Calculated properties

- TiPd2 intermetallic in I4/mmm, No. 139: PET-MAD-S 1.6 (machine-learned potential) frequency of the lowest Γ-point optical mode (negative values denote imaginary frequencies) 135.7 1/cm